Simulation summary

second intermediate in the aqueous cleavage of the Sn-O bond of Sn(OH)3-OSi(OH)3 (a cluster model of a silicate of Sn) by HCl, 3 further explicit waters, etchant at 1 mol/L, its parts already together, a path on which the metal first binds the new group; at this point: with the bond whole and a new group other than water on the metal by B3LYP-D4/C-PCM → Sn-O distance (bond to the leaving group) 2.287 Å, Sn-Cl distance (new bond) 2.420 Å, angle between the new bond and the bond to the leaving group 173 degrees
gaseous Sn(O)Me2⁺, doublet, cation of: dimethyloxotin by ωB97X-D3(BJ) (remark: the ion is at best metastable) → Sn-O distance 1.940 Å, Sn-C distance (center to ligand) 2.096 Å, C-Sn-C angle 138 degrees, C-Sn-O angle 111 degrees
transition state in the aqueous cleavage of the Sn-O bond of Sn(OH)3-OGa(OH)2(H2O) (a cluster model of an oxide of In, Ga, Zn or Sn, such as IGZO or ITO) by OH⁻, 3 further explicit waters, etchant at 1 mol/L, hydrolysis; at this point: Sn-O breaks by B3LYP-D4/C-PCM → Sn-O distance (bond to the leaving group) 3.078 Å, magnitude of the imaginary frequency 79 cm-1
gaseous SnOBr⁻, singlet, anion of: bromooxotin by ωB97X-D3(BJ) → Sn-O distance 1.849 Å, Sn-Br distance 2.712 Å, Br-Sn-O angle 105 degrees